Calculated properties

Crystal & Symmetry & Theory & Result \\
\hline
monoclinic AuS$_2$Sb & C2/c & r²SCAN+rVV10 shifted to the HSE06 gap & refractive index at 21° from [001] at a wavelength of 589 nm 3.11; n (E ∥ b, λ = 589 nm) 3.20; RI at 589 nm (vibration direction 21° from a) 3.26 \\
monoclinic Ag$_3$AsCa$_2$O$_6$ & C2/m & r²SCAN shifted to the HSE06 gap & n(589 nm, E ⊥ ab) 2.18; index of refraction along a at a wavelength of 589 nm 2.25; n (E ∥ b, λ = 589 nm) 2.25 \\
hexagonal GeLa$_3$NaS$_7$ & P6$_3$ & r²SCAN shifted to the HSE06 gap & ordinary index n$_o$ at 589 nm (E ⊥ c) 2.60; real part of the refractive index for E ∥ c at 589 nm 2.62 \\
monoclinic LaO$_6$PaRa$_2$ & C2/m & r²SCAN shifted to the HSE06 gap & n (E ∥ b, λ = 589 nm) 1.98; n (λ = 589 nm, E nearly ⊥ bc) 1.98; refractive index at 5° from [001] at a wavelength of 589 nm 2.00 \\
monoclinic CsAlF$_4$·2H$_2$O & C2/c & r²SCAN shifted to the HSE06 gap & n (E ∥ b, λ = 589 nm) 1.43; refractive index n for 589 nm light polarised almost normal to the a–b plane 1.44; RI at 589 nm (vibration direction 10° from a) 1.45 \\
monoclinic Br$_5$MgMnNa & C2/c & r²SCAN+U+rVV10 shifted to the HSE06 gap & index of refraction along a at a wavelength of 589 nm 1.82; n (E ∥ b, λ = 589 nm) 1.84; n(589 nm, E ⊥ ab) 1.85 \\
monoclinic Cl$_2$IMnRb & P2$_1$/m & r²SCAN+U+rVV10 shifted to the HSE06 gap & refractive index n for 589 nm light polarised almost normal to the a–b plane 1.75; refractive index at 589 nm in a direction 4° from the b axis 1.76; index of refraction along a at a wavelength of 589 nm 1.81 \\
tetragonal Cl$_2$O$_2$PmSm & P4mm & r²SCAN shifted to the HSE06 gap & ordinary index n$_o$ at 589 nm (E ⊥ c) 2.03; real part of the refractive index for E ∥ c at 589 nm 1.99 \\
C13H12HgN8 & P-1 & r²SCAN+rVV10 shifted to the HSE06 gap & RI at 589 nm (vibration direction 31° from a) 1.69; refractive index at 589 nm in a direction 11° from the b axis 2.09; refractive index at 20° from [001] at a wavelength of 589 nm 2.50 \\
monoclinic C$_6$H$_4$N$_6$ & P2$_1$/c & r²SCAN+rVV10 shifted to the HSE06 gap & RI at 589 nm (vibration direction 34° from a) 1.79; n (E ∥ b, λ = 589 nm) 2.04; refractive index at 26° from [001] at a wavelength of 589 nm 2.21 \\
monoclinic Ba$_7$Mo$_4$N$_{16}$Sr$_5$ & P2$_1$ & r²SCAN shifted to the HSE06 gap & index of refraction along a at a wavelength of 589 nm 2.44; real part of the refractive index for E ∥ c at 589 nm 2.47; n (E ∥ b, λ = 589 nm) 2.48 \\
monoclinic NaO$_8$P$_2$Sb & C2/m & r²SCAN shifted to the HSE06 gap & RI at 589 nm (vibration direction 31° from a) 1.63; n (E ∥ b, λ = 589 nm) 1.64; refractive index at 31° from [001] at a wavelength of 589 nm 1.70 \\
C3H9NOSi & P21/c & r²SCAN+rVV10 shifted to the HSE06 gap & refractive index at 16° from [001] at a wavelength of 589 nm 1.56; n (E ∥ b, λ = 589 nm) 1.63; RI at 589 nm (vibration direction 13° from a) 1.69 \\
Rb2AgBrCl6 & I4/mmm & r²SCAN+rVV10 shifted to the HSE06 gap & ordinary index n$_o$ at 589 nm (E ⊥ c) 1.97; real part of the refractive index for E ∥ c at 589 nm 2.20 \\
tetragonal AuBr$_3$Cs perovskite & I4/mmm & r²SCAN+rVV10 shifted to the HSE06 gap & ordinary index n$_o$ at 589 nm (E ⊥ c) 1.14; real part of the refractive index for E ∥ c at 589 nm 2.35 \\
triclinic Cr$_7$O$_{12}$Ti & P1 & r²SCAN+U shifted to the HSE06 gap & RI at 589 nm (vibration direction 38° from a) 2.45; refractive index at 5° from [001] at a wavelength of 589 nm 2.62; refractive index at 589 nm in a direction 38° from the b axis 2.75 \\